First-principles data

* BSi₂Ti₆ [P6̄2m], isolated Fe solute atom: r2SCAN (remark: it replaces Ti; with a chemical potential of -0.11 eV for the replaced atom) heat of solution from its element 0.59 eV
* rhombohedral GeTe, Sb_Te: r²SCAN+rVV10 with HSE06 band edges transition level above valence band (0/-1) 0.00 eV, transition level below conduction band (0/-1) 0.72 eV
* C₂CaO₄ [Pmna], Hᵢ, under the most favorable growth conditions for the defect: r²SCAN with HSE06 band edges formation energy with Fermi level at valence band top (charge +1) -1.27 eV, formation energy with Fermi level at valence band top (charge 0) 1.86 eV, formation energy with Fermi level at valence band top (charge -1) 5.17 eV
* Heusler Fe₂GaV, (110) face, Fe2GaV-terminated, with Fe2GaV beneath: r2SCAN work function 4.7 eV